Calculated properties

| compound | space group | method | remark | E_form [eV atom⁻¹] |
|---|---|---|---|---|
| orthorhombic C2 Ge3 Pb1 Si4 | Imm2 | LDA | doubtful: it includes the strain energy of another functional's geometry | 0.28 |
| rhombohedral As1 Cd1 Sc1 Se1 | R3m | LDA | - | -0.71 |